Simulation summary

formula & symmetry & functional & cell volume per atom [Å³ per atom] \\
\hline
TlCr$_{2}$ & #139 & DFT (r2SCAN) & 15 \\